First-principles data

Task: estimate the PBE result for the (10-10) surface of Ti2NbCN2 in No. 164 (5.3-Å-thick slab).
Answer: average DOS within approximately ±0.2 eV of the Fermi level 0.786 states/eV per atom